Computed values

formula, space group, functional, remark, highest magnetic moment on any atom [μ_B], saturation magnetization [T], magnitude of the spin polarization at the Fermi level [%], energy by which FM order is favored over the best competing order [meV per magnetic atom]
TiVGeC, P6₃mc, DFT-r2SCAN, the magnetic order is undecided, 0.39, 0.11, 1, 2